hcp Ru(11-20) with one adsorbed Ru atom per cell, surface unit cell of area 80 Å²
functional: LAK + Boltzmann transport
remark: the same calculation in r2SCAN missed its lab check
complement of the specularity parameter, 1 - p (0 for specular scattering): 0.806
excess resistivity × film thickness per surface, thick-film limit, mean over current directions: 6.19 μΩ cm nm
resistivity increase due to surface scattering times film thickness, per surface, for thick films carrying current along [0001]: 3.31 μΩ cm nm
resistivity increase due to surface scattering times film thickness, per surface, for thick films carrying current along [11̄00]: 9.07 μΩ cm nm
defect cross-section for diffuse scattering: 12.9 Å²
rise in ρd above the clean-surface value, normalised to one defect per nm²: 0.99 μΩ cm nm